First-principles data

Formula; Symmetry; Case; Theory; Remark; Result
TiAl; P4/mmm; CuAu-type (L1₀), [110] tension under uniaxial stress; GGA-PBEsol; "the same calculation in r2SCAN missed its lab check; in r2SCAN an instability sets in before the peak"; ideal tensile strength σ_ideal at the first Cauchy stress maximum 10.5 GPa
interstitial O at the Σ5 (210)[001] symmetric tilt grain boundary in fcc Cu; -; one O atom per 0.14 nm² of boundary, pulled along its normal at 0 K with the lateral lattice held, 30-site bicrystal 3.6 Å across at its narrowest with boundaries 12 Å apart; RPBE; "not checked against measurements; less sure, as a step didn't converge; a rearranged structure's, as it gave way in part first, so it may depend much on the loading steps; usually a few % past an instability"; ideal tensile strength (maximum normal stress) 10.6 GPa
VAl3; I4/mmm; D022 structure, in tension along [100], other stresses relaxed; r²SCAN; "this method missed its lab check; run without spin, though a magnetic state lies lower at the highest stress; in r2SCAN an instability sets in before the peak"; "ideal tensile strength σ_ideal at the first Cauchy stress maximum 22.0 GPa; theoretical strength as a fraction of the modulus of elasticity E 0.108"
PtAl2; Fm-3m; fluorite structure, [111] tension at a constant hydrostatic pressure of 8 GPa, other stress components relaxed, stress and strain relative to the hydrostatic state; r²SCAN; "not checked against measurements; in r2SCAN an instability sets in before the peak"; "ideal tensile strength σ_ideal at the first Cauchy stress maximum 24.7 GPa; engineering tensile strain at peak stress 32.5 %"
W; Pm-3n; A15 structure, uniaxial tension along [111], all other stress components relaxed; RPBE; "the same calculation in r2SCAN missed its lab check; the functionals may not fail in the same way"; ideal tensile strength σ_ideal at the first Cauchy stress maximum 28.5 GPa